HfNiIr₂ (P4/mmm, #123) was studied in r²SCAN, where its unscreened Drude plasma frequency ħω_p equals 5.24 eV, its smallest principal value of unscreened ħω_p equals 4.48 eV, its energy of the lowest-lying plasmon equals 14.84 eV, its solar absorptance αs (opaque) equals 41 %, its visible light transmittance of a 10 nm film equals 20 % and its spectral width of the indefinite-permittivity range equals 0.00 eV.
Within r²SCAN, CaGaN (P4/nmm) is found to have an elastic constant C11 of 148 GPa, an elastic constant C12 of 40.8 GPa, an elastic constant C13 of 40.9 GPa, an elastic constant C33 of 224 GPa, an elastic constant C44 of 53.5 GPa and an elastic constant C66 of 50.1 GPa.
Within r2SCAN+U, AgCuPtO₄ (Imma, #74) is found to have a DOS at EF of 0.30 per eV per atom.
Within r²SCAN, Ba₂Au₆InGe (C2/m, #12) is found to have an interband contribution to ε2 at 0.5 eV of 74, an interband contribution to ε2 at 0.75 eV of 51, an interband contribution to ε2 at 1 eV of 40, an interband contribution to ε2 at 1.25 eV of 30, an interband contribution to ε2 at 1.5 eV of 21 and an interband contribution to ε2 at 2 eV of 13.